Computed values

harmonic transition-state theory on optB88-vdW//rev-vdW-DF2 run on reaction CO2* → CO* + O* on Ru(0001) precovered with 5.9 CO per nm², 1.02 nm² cell (remark: the same calculation in rev-vdW-DF2 missed its lab check on clean surfaces' barriers) finished: log10 of the forward rate constant in s⁻¹ (200 °C) = 11.1, log10 of the forward rate constant in s⁻¹ (300 °C) = 11.6, log10 of the forward rate constant in s⁻¹ (400 °C) = 11.9, log10 of the backward rate constant in s⁻¹ (300 °C, per site at unit coverages) = -0.7
harmonic transition-state theory on optB88-vdW//rev-vdW-DF2 run on the reaction H2* → 2 H* on Mo(110) precovered with 8.0 H per nm², 1.12 nm² cell (remark: the same calculation in rev-vdW-DF2 missed its lab check on clean surfaces' barriers; it may split as it lands) finished: log10 of the forward rate constant in s⁻¹ (200 °C) = 12.9, log10 of the forward rate constant in s⁻¹ (300 °C) = 12.9, log10 of the forward rate constant in s⁻¹ (400 °C) = 13.0